| formula | system | functional | remark | d_min(Co-Co) in the cluster [Å] | distance to the nearest surface O atom [Å] | net Bader charge of the cluster [e] | net spin magnetization of the cluster by Hirshfeld partitioning [μB] | cluster–support adhesion energy, E_adh (gas-phase cluster fixed in the adsorbed geometry as reference, positive for binding) [eV] |
|---|---|---|---|---|---|---|---|---|
| Co_4 on low-temperature (α) cristobalite SiO2(101), 4.9 Cl·nm⁻² | lowest-energy 3D or upright configuration | r²SCAN+rVV10 | may include a change of the surface itself | 2.26 | 1.94 | 0.51 | 6.2 | 1.17 |